Simulation summary

crystal & functional & remark & result & experimental value \\
\hline
YGe$_{3}$(010) on Hf$_{3}$AlN(001) & r²SCAN+rVV10 & - & work of separation 3.19 J/m²; shortest distance across 2.50 Å; contact potential 0.90 eV & - \\
Cu$_{3}$Au(111) on Mo$_{2}$C(010) & r²SCAN+rVV10 & - & work of separation 3.59 J/m²; shortest distance across 1.99 Å; contact potential 0.53 eV & - \\
TiS$_{3}$(001) on Ca$_{4}$Bi$_{2}$O(001) & r²SCAN+rVV10 & - & work of separation 0.68 J/m²; shortest distance across 2.80 Å; interface dipole 0.93 eV & - \\
ZrO$_{2}$(001) (tetragonal zirconia type)/Ni(001) interface & r²SCAN+rVV10 & this method failed a lab check: a work of adhesion's change between two substrates & work of separation 1.76 J/m²; work of adhesion (at most twice the metal's surface energy) 1.76 J/m²; contact angle 113 degrees & Ni on ZrO2: work of adhesion 0.9 J/m² (liquid metal) \\
Cd(0001) on TiB(210) (FeB structure) & r²SCAN+rVV10 & - & work of separation 2.03 J/m²; work of adhesion (at most twice the metal's surface energy) 0.92 J/m²; contact angle 0 degrees; spacing 2.11 Å & - \\
TiSi$_{2}$(010) (Fddd) on ZnGeO$_{3}$(0001) & r²SCAN+rVV10 & this method failed a lab check: work of separation & work of separation 1.19 J/m² & - \\
Pt$_{2}$Si(101) on Mg$_{2}$SiO$_{4}$(100) & r²SCAN+rVV10 & this method failed a lab check: work of separation & work of separation 0.89 J/m² & - \\
MnP-type IrSi(010)/W(110) interface & r²SCAN+rVV10 & - & work of separation 4.89 J/m²; work of adhesion (at most twice the metal's surface energy) 4.89 J/m²; contact angle 76 degrees; spacing 2.03 Å & - \\
Nb(110) on Ta3N5(110) (pseudobrookite structure) & r²SCAN+rVV10 & this method failed its lab check & work of separation 2.93 J/m²; work of adhesion (at most twice the metal's surface energy) 2.93 J/m²; contact angle 80 degrees & - \\
lithium niobate-type LiTaO$_{3}$(10$\bar{1}$0)/Fe(110) interface & r²SCAN+rVV10 & this method failed a lab check: a work of adhesion's change between two substrates & work of separation 1.59 J/m²; work of adhesion (at most twice the metal's surface energy) 1.59 J/m²; contact angle 116 degrees & - \\
CuAl(001) on V(100) & r²SCAN+rVV10 & - & work of separation 3.72 J/m²; shortest distance across 2.44 Å; contact potential 0.61 eV & - \\
P63/mmc BN(0001) on P42/mnm GeO2(110) & r²SCAN+rVV10 & - & work of separation 0.34 J/m²; shortest distance across 2.63 Å; interface dipole -0.05 eV & - \\
TiAlN$_{2}$(001) [rock salt (100)] on BiS$_{2}$(10$\bar{1}$) & r²SCAN+rVV10 & this method failed a lab check: work of separation & work of separation 1.78 J/m² & - \\
HoRh(110) on PdCoO$_{2}$(01$\bar{1}$2) & r²SCAN+rVV10 & - & work of separation 3.01 J/m²; shortest distance across 2.17 Å; contact potential -1.39 eV & - \\
CaSc$_{2}$O$_{4}$(100) on InGaN$_{2}$(010) [wurtzite (10-10)] & r²SCAN+rVV10 & - & work of separation 1.01 J/m²; shortest distance across 1.88 Å; interface dipole -1.64 eV & - \\
ZrO$_{2}$(210) (polar orthorhombic hafnia type)/Cu(111) interface & r²SCAN+rVV10 & this method failed a lab check: a work of adhesion's change between two substrates & work of separation 1.06 J/m²; work of adhesion (at most twice the metal's surface energy) 1.06 J/m²; contact angle 115 degrees & Cu on ZrO2: work of adhesion 0.65 J/m² (liquid metal) \\
Al(111) on Ta$_{2}$O$_{5}$(100) & r²SCAN+rVV10 & this method failed a lab check: work of separation & work of separation 1.12 J/m² & - \\
ZnAl$_{2}$Se$_{4}$(100) on hexagonal GaN(11$\bar{2}$0) & r²SCAN+rVV10 & - & work of separation 0.35 J/m²; shortest distance across 2.60 Å; interface dipole -0.97 eV & - \\
RbMnF$_{3}$(100) on cubic GeTe(100) & r²SCAN+rVV10 & - & work of separation 0.54 J/m²; shortest distance across 2.90 Å; interface dipole 0.46 eV & - \\
NiAs(10$\bar{1}$0) on TiAl$_{3}$(112) & r²SCAN+rVV10 & - & work of separation 2.18 J/m²; shortest distance across 2.42 Å; contact potential 0.85 eV & - \\
Zr$_{2}$N$_{2}$S(0001) on TaVO$_{5}$(010) & r²SCAN+rVV10 & - & work of separation 0.89 J/m²; shortest distance across 2.03 Å; interface dipole -0.88 eV & - \\
I4/mmm Ba2ZnN2(101) on P-3m1 Nd2O2S(0001) & r²SCAN+rVV10 & - & work of separation 0.82 J/m²; shortest distance across 2.47 Å; interface dipole -2.86 eV & - \\
PdCoO$_{2}$(01$\bar{1}$5) on AcH$_{2}$(111) & r²SCAN+rVV10 & - & work of separation 3.17 J/m²; shortest distance across 1.58 Å; contact potential 3.42 eV & - \\
AlAs(110) on CuGaSe$_{2}$(110) & r²SCAN+rVV10 & - & work of separation 1.52 J/m²; shortest distance across 2.34 Å; interface dipole -0.05 eV & - \\
SrGeO$_{3}$(11$\bar{1}$) on SrH$_{2}$(100) & r²SCAN+rVV10 & - & work of separation 0.69 J/m²; shortest distance across 2.41 Å; interface dipole -0.94 eV & - \\
Zr-terminated orthorhombic perovskite-type SrZrO$_{3}$(010)/Cu(001) interface & r²SCAN+rVV10 & this method failed a lab check: a work of adhesion's change between two substrates & work of separation 1.25 J/m²; work of adhesion (at most twice the metal's surface energy) 1.25 J/m²; contact angle 112 degrees & - \\
Pt(111) on Cu$_{6}$Sn$_{5}$(100) & r²SCAN+rVV10 & - & work of separation 3.15 J/m²; shortest distance across 2.53 Å; contact potential 1.22 eV & - \\
A15 W(110) on Ti$_{3}$AlC(110) & r²SCAN+rVV10 & - & work of separation 5.18 J/m²; shortest distance across 2.56 Å; contact potential 1.41 eV & - \\
tungsten carbide-type MoC(10$\bar{1}$0)/Cd(0001) interface & r²SCAN+rVV10 & - & work of separation 1.59 J/m²; work of adhesion (at most twice the metal's surface energy) 0.92 J/m²; contact angle 0 degrees; spacing 2.40 Å & - \\
P4/mmm PdHg(101) on Pm-3n W(100) & r²SCAN+rVV10 & - & work of separation 3.60 J/m²; shortest distance across 2.65 Å; contact potential -0.46 eV & - \\
CdSiAs$_{2}$(101) on MgO(100) & r²SCAN+rVV10 & - & work of separation 0.28 J/m²; shortest distance across 2.45 Å; interface dipole 0.71 eV & - \\
C40-type NbSi$_{2}$(11$\bar{2}$1)/Ag(001) interface & r²SCAN+rVV10 & - & work of separation 2.18 J/m²; work of adhesion (at most twice the metal's surface energy) 2.18 J/m²; contact angle 47 degrees; spacing 2.07 Å & - \\